Calculated properties

## MgPt3O6 [C2/m]
harmonic phonons in HSE06 (as a correction to r2SCAN's) results
mean phonon frequency by HSE06: 400 cm⁻¹
zero-point energy by HSE06: 74.5 meV per atom
lowest phonon among the waves that double the cell (negative if imaginary) by HSE06: 42 cm⁻¹
top of the phonon spectrum by HSE06: 684 cm⁻¹
root-mean-square displacement of Mg along one axis at 0 K by HSE06: 0.0499 Å
mean force constant of Mg by HSE06: 191 N/m

## pyrochlore gadolinium hafnate
harmonic phonons in HSE06 (as a correction to r2SCAN's, with PBEsol's Born charges) results
mean phonon frequency by HSE06: 316 cm⁻¹
zero-point energy by HSE06: 58.7 meV per atom
lowest phonon among the waves that double the cell (negative if imaginary) by HSE06: 26 cm⁻¹
highest phonon by HSE06: 799 cm⁻¹

## wurtzite beryllium oxide [P6_3mc]
harmonic phonons in HSE06 (as a correction to r2SCAN's) results
mean phonon frequency by HSE06: 634 cm⁻¹
zero-point energy by HSE06: 117.8 meV per atom
lowest frequency by HSE06 among the waves that double the primitive cell (negative if imaginary): 240 cm⁻¹
top of the phonon spectrum by HSE06: 1117 cm⁻¹